DFT-PBEsol predicts that the point defect V_In^0 in ordered InP0.5As0.5 (space group No. 115) (supercell of 32 atoms) has a mean outward shift of the defect site's first shell of neighbours of -0.357 Å and a largest shift of a host atom of 0.472 Å.

DFT-r2SCAN predicts that the point defect V_Mg^0 in α-MgH2 (space group No. 136) (supercell of 48 atoms) has a mean outward shift of the defect site's first shell of neighbours of 0.054 Å and a largest shift of a host atom of 0.109 Å.

DFT-r2SCAN gives the point defect B_Ga^0 in GaBN2 (space group No. 156) (supercell of 36 atoms) a mean outward shift of the defect site's first shell of neighbours of -0.217 Å and a largest shift of a host atom of 0.223 Å.

rVV10 gives the point defect W_S^0 (site 2 of 6) in W2MoS6 (space group No. 8) (supercell of 36 atoms) a mean outward shift of the defect site's first shell of neighbours of -0.015 Å and a largest shift of a host atom of 0.153 Å.

DFT-PBE predicts that the point defect V_Au^0 in RbAu3O2 (space group No. 164) (supercell of 36 atoms) has a mean outward shift of the defect site's first shell of neighbours of 0.152 Å and a largest shift of a host atom of 0.694 Å.

r²SCAN+D3(BJ) predicts that a neutral S-on-Mo antisite in MoWS4 (space group P-6m2) (24-atom cell) has a mean outward shift of the defect site's first shell of neighbours of 0.025 Å and a largest shift of a host atom of 0.058 Å.

DFT-PBE predicts that the point defect V_Sb^0 (site 1 of 2) in ordered InAs0.25Sb0.75 (space group No. 115) (supercell of 32 atoms) has a mean outward shift of the defect site's first shell of neighbours of -0.052 Å and a largest shift of a host atom of 0.720 Å.

DFT-r2SCAN predicts that the point defect Pt_Ni^0 (site 2 of 3) in Ni3PtSi4 (space group No. 6) (supercell of 32 atoms) has a mean outward shift of the defect site's first shell of neighbours of 0.068 Å and a largest shift of a host atom of 0.112 Å.

DFT-PBE gives the point defect V_Rh^0 in RhF3 (space group No. 167) (supercell of 32 atoms) a mean outward shift of the defect site's first shell of neighbours of 0.101 Å and a largest shift of a host atom of 0.140 Å.

DFT-PBEsol predicts that the point defect V_Mn^0 in MnS (space group No. 166) (supercell of 28 atoms) has a mean outward shift of the defect site's first shell of neighbours of 0.110 Å and a largest shift of a host atom of 0.139 Å.

DFT-r2SCAN predicts that the point defect V_Si^0 (site 3 of 4) in SnSi4C2Ge3 (space group No. 8) (supercell of 30 atoms) (remark: doubtful: the result may have an error that comes from the set-up or the analysis) has a mean outward shift of the defect site's first shell of neighbours of 0.168 Å.

rev-vdW-DF2 gives the point defect V_Mo^0 in TaMoSe4 (space group No. 187) (supercell of 24 atoms) a mean outward shift of the defect site's first shell of neighbours of -0.004 Å and a largest shift of a host atom of 0.027 Å.

DFT-r2SCAN predicts that a neutral S vacancy (site 2 of 5) in Cd6S5Se (space group P3m1) (36-atom cell) has a mean outward shift of the defect site's first shell of neighbours of -0.396 Å and a largest shift of a host atom of 0.702 Å.

DFT-PBEsol gives a neutral As vacancy (next to 6 Na and 3 Sr) in NaSrAs (space group P-62m) (27-atom cell) a mean outward shift of the defect site's first shell of neighbours of -0.005 Å and a largest shift of a host atom of 0.267 Å.

DFT-PBE predicts that a neutral O vacancy (site 2 of 6) in TaNb2BiO10 (space group Amm2) (28-atom cell) has a mean outward shift of the defect site's first shell of neighbours of 0.083 Å and a largest shift of a host atom of 0.657 Å.

DFT-PBE gives the point defect Hg_Cd^0 (site 1 of 2) in Cd2HgZnTe4 (space group No. 82) (supercell of 40 atoms) a mean outward shift of the defect site's first shell of neighbours of 0.011 Å and a largest shift of a host atom of 0.011 Å.

DFT-PBE gives a neutral O vacancy in wurtzite ZnO (space group P63mc) (36-atom cell) a mean outward shift of the defect site's first shell of neighbours of -0.185 Å and a largest shift of a host atom of 0.221 Å.

DFT-PBEsol predicts that a neutral Zr-on-Ge antisite in ZrGeO4 (space group Cmmm) (24-atom cell) has a mean outward shift of the defect site's first shell of neighbours of 0.135 Å and a largest shift of a host atom of 0.257 Å.

DFT (LDA) predicts that a neutral O vacancy (site 4 of 8) in Zn2GaAl3O8 (space group Cm) (28-atom cell) has a mean outward shift of the defect site's first shell of neighbours of -0.105 Å and a largest shift of a host atom of 0.350 Å.

rVV10 predicts that the point defect V_Ge^0 in ordered Sn0.5Ge0.5O (space group No. 129) (supercell of 32 atoms) has a mean outward shift of the defect site's first shell of neighbours of 0.239 Å and a largest shift of a host atom of 0.245 Å.

DFT-PBEsol gives the point defect V_Pb^0 in rock-salt PbS (supercell of 32 atoms) a mean outward shift of the defect site's first shell of neighbours of 0.055 Å and a largest shift of a host atom of 0.075 Å.

DFT (LDA) predicts that the point defect In_Ti^0 in Ti2InN (space group No. 194) (supercell of 32 atoms) has a mean outward shift of the defect site's first shell of neighbours of 0.096 Å and a largest shift of a host atom of 0.134 Å.

DFT-PBEsol predicts that the point defect V_O^0 (site 1 of 6) in CaZnO2 (space group No. 156) (supercell of 36 atoms) has a mean outward shift of the defect site's first shell of neighbours of -0.009 Å and a largest shift of a host atom of 0.070 Å.

DFT-PBE predicts that a neutral Al-on-In antisite in Al2InN3 (space group Cmc21) (48-atom cell) has a mean outward shift of the defect site's first shell of neighbours of -0.212 Å and a largest shift of a host atom of 0.216 Å.

DFT-r2SCAN predicts that the point defect V_Ir^0 in A15 Ti3Ir (supercell of 32 atoms) has a mean outward shift of the defect site's first shell of neighbours of 0.069 Å and a largest shift of a host atom of 0.082 Å.

DFT-PBEsol predicts that the point defect V_Sr^0 (next to 12 Sr) in ordered Ba0.2Sr0.8 (space group No. 166) (supercell of 35 atoms) has a mean outward shift of the defect site's first shell of neighbours of -0.018 Å and a largest shift of a host atom of 0.043 Å.

DFT-PBEsol predicts that a neutral Ge vacancy in TiGeSi (space group Fdd2) (36-atom cell) has a mean outward shift of the defect site's first shell of neighbours of -0.052 Å and a largest shift of a host atom of 0.172 Å.

DFT-PBE gives the point defect V_Si^0 in SnGeSi2O8 (space group No. 65) (supercell of 24 atoms) a mean outward shift of the defect site's first shell of neighbours of 0.171 Å and a largest shift of a host atom of 0.308 Å.

PBE+D3(BJ) predicts that the point defect Mo_Ta^0 in TaMoS4 (space group No. 187) (supercell of 24 atoms) has a mean outward shift of the defect site's first shell of neighbours of -0.029 Å and a largest shift of a host atom of 0.030 Å.

DFT-PBEsol gives the point defect Zn_Ga^0 in CdZnGa4O8 (space group No. 216) (supercell of 28 atoms) a mean outward shift of the defect site's first shell of neighbours of 0.056 Å and a largest shift of a host atom of 0.069 Å.

r²SCAN+D3(BJ) predicts that the point defect Pt_Zr^0 (site 1 of 3) in Zr3PtS4Te4 (space group No. 6) (supercell of 24 atoms) has a mean outward shift of the defect site's first shell of neighbours of 0.031 Å and a largest shift of a host atom of 0.391 Å.

DFT-PBE predicts that a neutral Zn vacancy (site 2 of 3) in Cd2Zn3S5 (space group Cm) (30-atom cell) has a mean outward shift of the defect site's first shell of neighbours of 0.061 Å and a largest shift of a host atom of 0.108 Å.